DFT results

## Ga2O3 with an amorphous structure, O atom (bonded to 3 Ga; 3.73 Å from the defect) at interstitial H (charge -1; as a hydroxyl; nearest metals Ga at 2.6 Å, Ga at 2.6 Å, Ga at 2.8 Å, Ga at 2.9 Å and Ga at 3.1 Å)
HSE06 on r²SCAN geometries results
remark: such values missed their lab check; a learned potential made the glass; metals trap two of the electrons, and in HSE06 such forms are almost never as stable as charge +1; includes a lasting rearrangement of the glass
oxygen-17 quadrupolar coupling C_Q: 5.83 MHz